First-principles data

LaTh₃Zn₂(110) surface (Fmm2, no. 42), 4.8 Å film by PBEsol (remark: doubtful) -> density of states within about 0.2 eV of the Fermi level 1.375 states/eV per atom
MnFe2Co (P3m1), (11-20) surface, 7.3 Å film by PBEsol (remark: doubtful) -> density of states within about 0.2 eV of the Fermi level 2.116 states/eV per atom
hafnium tritelluride (P2₁/m, no. 11), nanosheet, 3 layers by PBEsol -> density of states within about 0.2 eV of the Fermi level 0.331 states/eV per atom
TiTaGe₂Si₂(100) surface (C2, no. 5), 6.4 Å film by WC -> density of states within about 0.2 eV of the Fermi level 0.553 states/eV per atom
Pt₂GeSi(010) surface (Pmc2₁, no. 26), 18.1 Å film by PBEsol -> density of states within about 0.2 eV of the Fermi level 0.398 states/eV per atom
Ru₂Ir(100) surface (Immm, no. 71), 9.5 Å film by RPBE -> density of states within about 0.2 eV of the Fermi level 1.353 states/eV per atom
PaPt₃(0001) surface (P6₃/mmc, no. 194), 7.5 Å film by LDA -> density of states within about 0.2 eV of the Fermi level 1.015 states/eV per atom
Hf₂CN(110) surface (P4/mmm, no. 123), 4.5 Å film by PBE -> density of states within about 0.2 eV of the Fermi level 0.256 states/eV per atom